Computed values

Q: What does transition-state theory on ωB97M-V//r2SCAN+rVV10 give for the reaction OH* + BuPO3H2 → O2P(OH)Bu* + H2O (BuPO3H2 = butylphosphonic acid) on hydroxylated monoclinic ZrO2(-111), with 4.5 bridging OH per nm² (1.33 nm² cell, gas at 10 Pa) (remark: r2SCAN+rVV10 missed its lab check on sticking probabilities; an upper limit; no saddle was found; with estimated vibrations)?
A: The log10 of the reactive sticking coefficient at 250 °C is 0.0.